First-principles data

According to DFT (r2SCAN), PbNbS3 (space group Pma2, orthorhombic) has a share of S p in the states at the Fermi level of 51 %.